{"compound": "LaGaSe2", "space_group": "R-3m", "method": "r2SCAN", "ε∞": 8.18}
{"compound": "NH4In2I3", "space_group": "Amm2", "method": "r2SCAN", "electronic contribution to the dielectric constant from r2SCAN": 5.64}
{"compound": "Na3LiW2O8", "space_group": "P1", "method": "r2SCAN", "volume per atom [Å³ per atom]": 12}
{"compound": "PbGe5Te6", "space_group": "P3m1", "method": "r2SCAN+rVV10", "volume per atom [Å³ per atom]": 29}